- magnesium nickel oxide (Mg8Ni5O16) (Pmmm): DFT-HSE06 magnetic moment per atom 0.00 Bohr magnetons per atom
- scandium vanadium carbide (Sc6V24C25) (Cm): DFT-r2SCAN magnetic moment per atom 0.00 Bohr magnetons per atom
- Ba23Pb(BO3)8P8 (P3m1): DFT-r2SCAN magnetic moment per atom 0.00 Bohr magnetons per atom
- Ba3Bi3O8 (P-1): r2SCAN+U magnetic moment per atom 0.00 Bohr magnetons per atom
- aluminum fluoride (Al6F19) (P1): DFT-r2SCAN magnetic moment per atom 0.00 Bohr magnetons per atom
- Pd-Au-Hg compound Pd4AuHg3 (P4/mmm): DFT-r2SCAN magnetic moment per atom 0.00 Bohr magnetons per atom
- cesium barium bismuth selenide (CsBa7Bi3Se3) (R3): r2SCAN+rVV10 magnetic moment per atom 0.00 Bohr magnetons per atom
- zirconium iron antimonide (ZrFeSb) (F-43m): DFT-r2SCAN magnetic moment per atom 0.33 Bohr magnetons per atom
- ScPt5Ge (P4/mmm): DFT (LDA) magnetic moment per atom 0.00 Bohr magnetons per atom
- Cs2GaAsS (C2/m): HSE06+D3 magnetic moment per atom 0.00 Bohr magnetons per atom
- Rb5CuPu6Cl36 (R3): r2SCAN+U (remark: the magnetic order is undecided) magnetic moment per atom 0.12 Bohr magnetons per atom
- Se9S2 (C2): DFT-HSE06 magnetic moment per atom 0.00 Bohr magnetons per atom
- cesium lead tungsten oxide (Cs2PbW3O12) (R32): DFT-r2SCAN magnetic moment per atom 0.00 Bohr magnetons per atom
- Mo2SiO4 (Fddd): r2SCAN+U magnetic moment per atom 0.00 Bohr magnetons per atom
- Co-Rh compound CoRh3 (P6_3/mmc): DFT-r2SCAN magnetic moment per atom 0.98 Bohr magnetons per atom
- Ta5Zn (Cmmm): DFT-r2SCAN magnetic moment per atom 0.00 Bohr magnetons per atom
- Ca-Hf-Rh-Al compound Ca2HfRh4Al (I4/mmm): DFT-r2SCAN magnetic moment per atom 0.00 Bohr magnetons per atom
- lutetium yttrium telluride (LuYTe3) (R3m): HSE06+D3 magnetic moment per atom 0.00 Bohr magnetons per atom
- BaAu3Ga4 (P4/mmm): DFT-r2SCAN magnetic moment per atom 0.00 Bohr magnetons per atom
- potassium titanium oxide (KTi2O4) (Pmmn): DFT-r2SCAN (remark: the magnetic order is undecided) magnetic moment per atom 0.00 Bohr magnetons per atom
- Ca-Ag-Al compound Ca3Ag2Al7 (R-3m): DFT-r2SCAN magnetic moment per atom 0.00 Bohr magnetons per atom
- Cr2GeC MAX phase (P6_3/mmc): DFT-r2SCAN magnetic moment per atom 0.00 Bohr magnetons per atom
- Nowotny phase Mo5Si3C: DFT-r2SCAN magnetic moment per atom 0.00 Bohr magnetons per atom
- lanthanum zinc arsenide (LaZn3As3) (P-3m1): DFT-r2SCAN magnetic moment per atom 0.00 Bohr magnetons per atom